{"formula": "MoRuCo", "sg": "No. 194", "case": "+0.75% axial strain in the [1-100] direction", "xc": "MACE-MPA-0 (machine-learned potential)", "volume [Å³ per atom]": 13.3}